Simulation summary

Within DFT-PBE, a substitutional Ni impurity at the Pd site in Co2Pd (I4/mmm, #139) (with 11.1% nickel) is found to have a lattice constant a of 2.629 Å, a lattice constant c of 10.69 Å, a mean distance from the doped site to its 12 nearest neighbours of 2.619 Å and a change in volume per atom of -1.394 %. In experiments on OsSi (P213), the formation enthalpy is -65.2 kJ/mol (298 K). Within LAK, FeSi-type osmium monosilicide (P213, #198) (remark: doubtful: it includes the strain energy of another functional's geometry) is found to have a formation energy of -0.36 eV/atom. a Hf4CP4(100) slab (I4/mmm, #139) (4.5 Å thick film) was studied in PET-OMat-S+D3(BJ) (machine-learned potential), where its surface energy equals 0.97 J/m2. Within DFT-PBEsol, ZrTiNbN3 (Imm2) is found to have a density of states within about 0.2 eV of the Fermi level of 0.393 states/eV per atom.